First-principles data

Crystal	Symmetry	Case	Theory	e²qQ/h of ²⁷Al [MHz]	net spin within the atom's Voronoi cell [electrons]
wurtzite aluminum nitride	-	substitutional Ca impurity at the Al site neighboring a substitutional Hf impurity at the Al site (CaAl–HfAl), charge -1, spin 1/2, about C1 symmetry, nucleus: Al with 4 N at 1.81 to 1.90 Å, 3.29 Å from the atom with the most spin	r2SCAN on HSE06 geometries	-3.89	0.008
alpha-aluminum oxide	R-3c	substitutional Re impurity at the Al site (ReAl), charge -1, spin 1/2, about C1 symmetry, nucleus: Al with 6 O at 1.81 to 2.00 Å, 3.28 Å from the atom with the most spin	DD-PBE0 on HSE06 geometries	-4.10	0.003